Calculated properties

GaN, complex formed by a N vacancy and a Mg-for-Ga substitution, charge +1, spin 1/2, about Cs symmetry, nucleus: Ga with 4 N at 1.93 to 1.98 Å, 3.06 Å from the atom with the most spin, mean of 2 alike, the lower in isotropic coupling's size of 2 such / PBEsol on HSE06 geometries (remark: this charge is never the stable one; rough, as it's sensitive to the k-mesh; the isotropic part lacks core polarization) / A_iso(⁶⁹Ga): 28.9 MHz / ⁶⁹Ga anisotropic hyperfine parameter b (A∥ = a + 2b): 1.94 MHz